DFT results

NbAsO4 (P-1) / HSE / computed electronic band gap 3.81 eV
triclinic Cd4 Ge5 H1 Li1 O15 (P1̄) / HSE / computed electronic band gap 3.67 eV
cubic At6 Fr2 K1 Y1 (Fm3̄m) / HSE / computed electronic band gap 3.55 eV
CoSbTe3 (Pnma) / r2SCAN+rVV10 / computed electronic band gap 0.00 eV